First-principles data

r2SCAN gives an In atom (bonded to 6 O; 3.12 Å from the defect) at interstitial H (charge +1; as a hydroxyl; nearest metals In at 2.5 Å, In at 2.6 Å, In at 2.6 Å, In at 2.8 Å and In at 3.1 Å) in amorphous In-Ga-Zn oxide (In:Ga:Zn = 10:1:1) (remark: not checked against measurements; a learned potential made the glass; includes a lasting rearrangement of the glass; without the cell's charged background, about 0.2 eV higher per unit of positive charge; with the core hole its sign may differ) an In 1s binding energy shift in the initial-state approximation, relative to the In mean in the pristine film of 0.71 eV and an initial-state ΔBE(In 1s) vs. the same atom without the defect of -0.05 eV.
r2SCAN gives an In atom (bonded to 6 O; 3.51 Å from the defect) at an O vacancy (charge 0; the missing O was bonded to 2 In and 2 Zn; nearest metals Zn at 1.4 Å, In at 1.8 Å, Zn at 1.9 Å, In at 2.5 Å and In at 3.5 Å) in amorphous mixed oxide of indium, gallium and zinc in the atomic proportions 2:1:3 (remark: not checked against measurements; a learned potential made the glass; with the core hole its sign may differ) an In 1s binding energy shift in the initial-state approximation, relative to the In mean in the pristine film of -0.38 eV and an initial-state ΔBE(In 1s) vs. the same atom without the defect of -0.20 eV.
r2SCAN gives an In atom (bonded to 6 O; 3.68 Å from the defect) at an O vacancy with one H 2.8 Å away (charge -1; as H on metal; the missing O was bonded to 4 In; the metals nearest to the vacant site are In at 1.8 Å, In at 2.1 Å, In at 2.1 Å, In at 2.6 Å and In at 3.7 Å) in In2O3 (amorphous) (remark: not checked against measurements; a learned potential made the glass; it may ionize in a larger cell; metals trap two of the electrons, and in HSE06 such forms are almost never as stable as charge +1; without the cell's charged background, about 0.2 eV higher per unit of positive charge; with the core hole its sign may differ) an In 1s binding energy shift in the initial-state approximation, relative to the In mean in the pristine film of -0.25 eV and an initial-state ΔBE(In 1s) vs. the same atom without the defect of -0.10 eV.
r2SCAN gives an In atom (bonded to 6 O; 3.61 Å from the defect) at an O vacancy holding one H (charge -1; as H on metal; the missing O was bonded to 1 In, 1 Ga and 2 Zn; nearest metals In at 1.6 Å, Ga at 1.6 Å, Zn at 2.5 Å, Ga at 2.9 Å and Zn at 2.9 Å) in amorphous mixed oxide of indium, gallium and zinc in the atomic proportions 1:1:2 (remark: not checked against measurements; a learned potential made the glass; metals trap two of the electrons, and in HSE06 such forms are almost never as stable as charge +1; without the cell's charged background, about 0.2 eV higher per unit of positive charge; with the core hole its sign may differ) an In 1s binding energy shift in the initial-state approximation, relative to the In mean in the pristine film of -0.21 eV and an initial-state ΔBE(In 1s) vs. the same atom without the defect of 0.01 eV.
r2SCAN predicts that an In atom (bonded to 5 O; 3.72 Å from the defect) at an O vacancy (charge +2; the missing O was bonded to 3 In; nearest metals In at 2.5 Å, In at 2.6 Å, In at 2.6 Å, In at 3.4 Å and In at 3.4 Å) in a-InZnO (In:Zn = 5:1) (remark: not checked against measurements; a learned potential made the glass; without the cell's charged background, about 0.2 eV higher per unit of positive charge; with the core hole its sign may differ) has an In 1s binding energy shift in the initial-state approximation, relative to the In mean in the pristine film of 0.27 eV and an initial-state ΔBE(In 1s) vs. the same atom without the defect of 0.37 eV.
r2SCAN predicts that an In atom (neighbours O at 2.14, 2.15, 2.26 and 2.32 Å; H at 1.73 Å; nearest metal Zn at 3.08 Å; 1.73 Å from the defect) at an O vacancy with one H 2.9 Å away (charge -1; as H on metal; the missing O was bonded to 2 In, 1 Ga and 1 Zn; the metals nearest to the vacant site are Ga at 1.6 Å, In at 1.9 Å, Zn at 2.3 Å, In at 2.3 Å and Zn at 3.0 Å) in amorphous mixed oxide of indium, gallium and zinc in the atomic proportions 2:1:1 (remark: not checked against measurements; a learned potential made the glass; it may ionize in a larger cell; metals trap two of the electrons, and in HSE06 such forms are almost never as stable as charge +1; without the cell's charged background, about 0.2 eV higher per unit of positive charge; with the core hole its sign may differ) has an In 1s binding energy shift in the initial-state approximation, relative to the In mean in the pristine film of 0.24 eV and an initial-state ΔBE(In 1s) vs. the same atom without the defect of -0.04 eV.
r2SCAN gives an In atom (bonded to 5 O; 2.08 Å from the defect) at an O vacancy (charge +2; the missing O was bonded to 3 In and 1 Ga; nearest metals In at 2.1 Å, Ga at 2.2 Å, In at 2.3 Å, In at 2.6 Å and Ga at 3.4 Å) in amorphous In-Ga oxide (In:Ga = 1:1) (remark: not checked against measurements; a learned potential made the glass; without the cell's charged background, about 0.2 eV higher per unit of positive charge; with the core hole its sign may differ) an In 1s binding energy shift in the initial-state approximation, relative to the In mean in the pristine film of 0.43 eV and an initial-state ΔBE(In 1s) vs. the same atom without the defect of 0.55 eV.
r2SCAN gives an In atom (bonded to 6 O; 3.76 Å from the defect) at an O vacancy holding one H (charge -1; as H on metal; the missing O was bonded to 2 In and 2 Zn; nearest metals Zn at 1.8 Å, Zn at 2.0 Å, In at 2.1 Å, In at 2.6 Å and Zn at 3.8 Å) in InGaZnO4 (amorphous) (remark: not checked against measurements; a learned potential made the glass; it may ionize in a larger cell; metals trap two of the electrons, and in HSE06 such forms are almost never as stable as charge +1; without the cell's charged background, about 0.2 eV higher per unit of positive charge; with the core hole its sign may differ) an In 1s binding energy shift in the initial-state approximation, relative to the In mean in the pristine film of -0.32 eV and an initial-state ΔBE(In 1s) vs. the same atom without the defect of -0.35 eV.
r2SCAN predicts that an In atom (bonded to 5 O; 2.76 Å from the defect) at an O vacancy holding two H (charge +2; as one H on metal and a hydroxyl; the missing O was bonded to 1 In and 2 Zn; nearest metals Zn at 1.9 Å, Zn at 2.0 Å, In at 2.2 Å, Zn at 2.7 Å and Zn at 3.1 Å) in amorphous mixed oxide of indium, gallium and zinc in the atomic proportions 5:1:6 (remark: not checked against measurements; a learned potential made the glass; without the cell's charged background, about 0.2 eV higher per unit of positive charge; with the core hole its sign may differ) has an In 1s binding energy shift in the initial-state approximation, relative to the In mean in the pristine film of 0.08 eV and an initial-state ΔBE(In 1s) vs. the same atom without the defect of 0.21 eV.
r2SCAN gives an In atom (neighbours O at 2.06, 2.09, 2.20 and 2.28 Å; H at 1.78 Å; nearest metal Ga at 3.04 Å; 1.78 Å from the defect) at an O vacancy with one H 3.9 Å away (charge -1; as H on metal; the missing O was bonded to 1 In and 2 Ga; the metals nearest to the vacant site are In at 1.4 Å, Ga at 1.7 Å, Zn at 2.2 Å, Ga at 2.8 Å and Zn at 3.6 Å) in amorphous In-Ga-Zn oxide (In:Ga:Zn = 1:2:1) (remark: not checked against measurements; a learned potential made the glass; metals trap two of the electrons, and in HSE06 such forms are almost never as stable as charge +1; without the cell's charged background, about 0.2 eV higher per unit of positive charge; with the core hole its sign may differ) an In 1s binding energy shift in the initial-state approximation, relative to the In mean in the pristine film of 0.19 eV and an initial-state ΔBE(In 1s) vs. the same atom without the defect of 0.19 eV.
r2SCAN gives an In atom (bonded to 5 O; 3.84 Å from the defect) at an O vacancy with one H 2.1 Å away (charge -1; as H on metal; the missing O was bonded to 2 In and 2 Zn; the metals nearest to the vacant site are Zn at 1.7 Å, In at 2.0 Å, Zn at 2.3 Å, In at 2.6 Å and Zn at 2.6 Å) in a-InZnO (In:Zn = 1:3) (remark: not checked against measurements; a learned potential made the glass; it may ionize in a larger cell; metals trap two of the electrons, and in HSE06 such forms are almost never as stable as charge +1; without the cell's charged background, about 0.2 eV higher per unit of positive charge; with the core hole its sign may differ) an In 1s binding energy shift in the initial-state approximation, relative to the In mean in the pristine film of 0.43 eV and an initial-state ΔBE(In 1s) vs. the same atom without the defect of -0.01 eV.
r2SCAN gives an In atom (bonded to 4 O; to 5 O without the defect; 2.64 Å from the defect) at an O vacancy (charge +2; the missing O was bonded to 4 In; nearest metals In at 2.2 Å, In at 2.5 Å, In at 2.5 Å, In at 2.6 Å and In at 3.1 Å) in amorphous mixed oxide of indium, gallium and zinc in the atomic proportions 4:1:1 (remark: not checked against measurements; a learned potential made the glass; without the cell's charged background, about 0.2 eV higher per unit of positive charge; with the core hole its sign may differ) an In 1s binding energy shift in the initial-state approximation, relative to the In mean in the pristine film of 0.68 eV and an initial-state ΔBE(In 1s) vs. the same atom without the defect of 0.48 eV.